crystal; symmetry; method; result; measured
La2O2Te; I4/mmm, No. 139; DFT-r2SCAN; "ρ_calc 6.47 g/cm^3; energy above the convex hull of competing phases -219 meV atom⁻¹; cohesive energy (E_coh) 6.46 eV per atom"; -
CrB-type VB; -; r2SCAN+rVV10; "ρ_calc 5.74 g/cm^3; energy above the convex hull of competing phases -56 meV atom⁻¹; cohesive energy (E_coh) 6.52 eV per atom; Fermi-level density of states 0.28 per eV per atom"; density 5.6 g/cm³